First-principles data

alpha-quartz silicon dioxide in P3_221, No. 154, arsenic–zirconium complex (AsSi–ZrSi) by HSE06 (remark: shallow levels aren't counted) => max. stable charge state 1 e
Mg2FeIr5B2(100) surface in P4/mbm, No. 127, terminated by B over Ir and, on the other side, terminated by Mg over Ir by r²SCAN => γ_avg 2.38 J m⁻², mean direction-averaged surface stress (tensile positive) 1.3 N/m
cristobalite-like boron orthophosphate(100) surface, terminated by half a plane of O over O by r²SCAN => calculated surface band gap 6.73 eV
ScIr3B4(0001) surface in P6_3/m, No. 176, terminated by half a plane of B over ScIr3B3 by r²SCAN => mean in-plane tensile surface stress 3.0 N/m
Sc2RuIn(101) surface in P4/mmm, No. 123, terminated by half a plane of In over Sc by r²SCAN => change in distance of the outermost In atoms from the slab midplane on relaxation -0.05 Å
ordered W0.5Mo0.5O3(100) surface in Amm2, No. 38, terminated by half a plane of O over MoO2 and, on the other side, terminated by half a plane of O over WO2 by r²SCAN => γ_avg 0.86 J m⁻², mean direction-averaged surface stress (tensile positive) 4.2 N/m
SrCaMgAs2 in Cmc2_1, No. 36, neutral magnesium-site vacancy (VMg), Mg-rich by r2SCAN+rVV10 => defect formation enthalpy ΔHf 3.02 eV
ordered Hg0.25Zn0.75Se in Pmn2_1, No. 31, native selenium interstitial (Se(i)), in the growth that favours it most by r2SCAN+rVV10 with HSE06 band edges => formation energy at the VBM for charge state +2 1.44 eV, formation energy at the VBM for charge state +1 1.34 eV, formation energy at the VBM for charge state 0 1.69 eV, formation energy at the VBM for charge state -1 4.34 eV
wurtzite beryllia in P6_3mc, No. 186, boron–hydrogen complex (B(Be)–H(i)) by HSE06 (remark: shallow levels aren't counted) => max. stable charge state 2 e
YMg2Co(010) surface in P-1, No. 2, terminated by Y over MgCo by r²SCAN => work function 3.22 eV
C14H16Ag2F6N6O8S2(100) surface in C2/m, No. 12, terminated by 2 H over 2 C and ON2, from the bulk band edges by r2SCAN+rVV10 => valence band maximum below the vacuum level 4.29 eV
CuAuGa2O4 in P-6m2, No. 187, fluorine on the oxygen site (FO), site 2h at 1/3 2/3 0.32 by r2SCAN with HSE06 band edges (remark: further charges may be stable) => (+1/0) donor level below the conduction band 0.05 eV
Mo4O11 in Pc, No. 7 by r2SCAN+U => minimum molybdenum–oxygen bond distance d_min 1.75 Å
monoclinic hafnium dioxide, indium–sulfur complex (InHf–SO) by HSE06 (remark: In_Hf–S_O(+5) can rearrange into a lower defect; In_Hf–S_O(+5) may not be converged; a level of In_Hf–S_O may be missing) => (+5/+3) transition level above the valence band 1.14 eV, (+5/+3) transition level below the conduction band 4.54 eV
half-Heusler LiCdAs(100) surface in F-43m, No. 216, terminated by half a plane of LiCd over As, from the bulk band edges by r²SCAN => valence band maximum below the vacuum level 3.53 eV
diamond cubic elemental silicon in Fd-3m, No. 227, germanium–hydrogen complex (Ge(Si)–H(i)) by HSE06 (remark: shallow levels aren't counted) => max. stable charge state 1 e, minimum stable charge -1 e
monoclinic gallia, calcium–hydrogen complex (Ca(Ga)–H(i)) by PBE0 => pairing energy ((Ca(Ga)-H(i))^• from Ca(Ga)^× + H(i)^•, positive if bound) 0.53 eV, pairing energy ((Ca(Ga)-H(i))^× from Ca(Ga)′ + H(i)^•, positive if bound) 0.81 eV
CsSmZnTe3(010) surface in Cmcm, No. 63, terminated by Cs over 2 Te by r2SCAN+rVV10 => surface energy γ 0.30 J m⁻²
In3GaO6 in Ia-3, Mg on Ga's site by HSE06 (remark: further charges may be stable) => (+1/0) donor level above the valence band 0.26 eV, (+1/0) donor level below the conduction band 2.48 eV, (0/−1) acceptor level above the valence band 0.53 eV, (0/−1) acceptor level below the conduction band 2.22 eV
CoNb3S6 in P6322 by r²SCAN => atomic volume 17.5 Å3/atom
europium(III) arsenate(110) surface in I4_1/amd, No. 141, terminated by 2 O over EuAs by r²SCAN => surface energy γ 0.86 J m⁻²
CaTa2O(P4O13)(P2O7) in C2/m, No. 12, native tantalum interstitial (Ta(i)) by HSE06 (remark: further charges may be stable) => (+2/+1) double donor level above the valence band 4.38 eV, (+2/+1) double donor level below the conduction band 0.44 eV
CdZnTe2 in I-42d, interstitial Cd by HSE06 (remark: further charges may be stable) => (+2/+1) double donor level above the valence band 1.24 eV, (+2/+1) double donor level below the conduction band 0.63 eV, (+1/0) donor level above the valence band 1.54 eV, (+1/0) donor level below the conduction band 0.34 eV
Co2MnSi0.75Sn0.25 in Fm-3m, random alloy by r²SCAN => mean absolute spin magnetic moment within Co atomic spheres 1.06 Bohr magnetons, mean absolute spin magnetic moment within Mn atomic spheres 3.12 Bohr magnetons, mean absolute spin magnetic moment within Si atomic spheres 0.07 Bohr magnetons, mean absolute spin magnetic moment within Sn atomic spheres 0.05 Bohr magnetons
Ca2VO4Cl in Pbcm, N on O's site, site 8e at 0.46 0.23 0.62, in the growth that favours it most by r2SCAN with HSE06 band edges => formation energy at the VBM for charge state +3 -0.18 eV, formation energy at the VBM for charge state +2 0.20 eV, formation energy at the VBM for charge state +1 0.98 eV, formation energy at the VBM for charge state 0 2.73 eV, formation energy at the VBM for charge state -1 4.61 eV
Bi4As3S(100) surface in Pm, No. 6, terminated by 2 Bi over 2 As by r2SCAN+rVV10 => work function 3.79 eV
SrAgGa(11-22) surface in P-6m2, No. 187, terminated by half a plane of SrAgGa over SrAgGa by r²SCAN => work function 2.89 eV
AgIn3P2Te2 in P-4m2, No. 115, oxygen on the phosphorus site (OP) by r2SCAN+rVV10 with HSE06 band edges (remark: further charges may be stable) => (0/−1) acceptor level above the valence band 0.34 eV, (0/−1) acceptor level below the conduction band 0.39 eV
Y4Ti3GeO14 in R-3m, No. 166, niobium on the titanium site (NbTi) by r2SCAN with HSE06 band edges => PL FWHM (300 K, hole capture, initial charge 0) 0.63 eV
CuTiPSe5 in P-1, No. 2, titanium-on-copper antisite defect (TiCu), site 2i at 0.04 0.35 0.37 by r2SCAN+rVV10 with HSE06 band edges (remark: further charges may be stable) => unpaired-electron count n_unp at a net charge of +2 1, unpaired-electron count n_unp at a net charge of +1 2
lead tetroxide in P4_2/mbc, No. 135, lead-site vacancy (VPb), site 8h at 0.15 0.16 0 by r2SCAN with HSE06 band edges => unpaired-electron count n_unp at a net charge of +1 1, unpaired-electron count n_unp at a net charge of 0 0.00, unpaired-electron count n_unp at a net charge of -2 0.00
molybdenum(IV) telluride in P-6m2, No. 187, tantalum on the molybdenum site (TaMo), site 2h at 1/3 2/3 0.32 by DD-RSH-CAM (remark: further charges may be stable) => (0/−1) acceptor level above the valence band 0.30 eV, (0/−1) acceptor level below the conduction band 0.94 eV